{"compound": "TaCl5 adsorption on the bare alpha-quartz SiO2(0001) slab capped by siloxane bridges", "system": "coverage 0.70 per nm², intact", "method": "r2SCAN+rVV10", "deformation energy of the surface [eV]": 0.01, "deformation energy of the adsorbate [eV]": 0.09, "interaction energy of the deformed adsorbate and surface [eV]": -0.52, "nonlocal dispersion term of the adsorption energy [eV]": -0.37, "zero-point energy change on adsorption [eV]": 0.01, "highest harmonic wavenumber of the adsorbate [cm-1]": 426}
{"compound": "free pair of neutral calcium and rubidium atoms", "system": "lowest electronic state found, head-on collision, by centre-of-mass energy", "method": "scalar-relativistic MP2", "remark": "not checked against measurements", "distance of closest approach (at 1000 eV) [Å]": 0.551}
{"compound": "monoclinic (P21/c) ZrO2 with Ba on 3.12% of the cation sites and compensating vacancies on 1.56% of the O sites", "system": "clamped to the polar phase's (001) plane at -2% biaxial strain, in its own lowest orientation, one quasi-random Zr31BaO63 cell", "method": "r²SCAN", "remark": "not checked against measurements", "energy relative to the polar Pca21 film [meV per formula unit]": -26.3}
{"compound": "MoSi2", "space_group": "I4/mmm, #139", "system": "C11b structure, under a constant hydrostatic pressure of 8 GPa, in tension along [100], other stresses relaxed, stress and strain counted from the hydrostatic state", "method": "r²SCAN", "transverse strain (perpendicular to the load and to [010], at 1% tensile strain) [%]": -0.1, "transverse strain (perpendicular to the load and to [010], at 2.5% tensile strain) [%]": -0.3, "transverse strain (perpendicular to the load and to [010], at 5% tensile strain) [%]": -0.6, "transverse strain (perpendicular to the load and to [010], at 7.5% tensile strain) [%]": -0.9, "transverse strain (perpendicular to the load and to [010], at 10% tensile strain) [%]": -1.3, "transverse strain (perpendicular to the load and to [010], at 12.5% tensile strain) [%]": -1.5}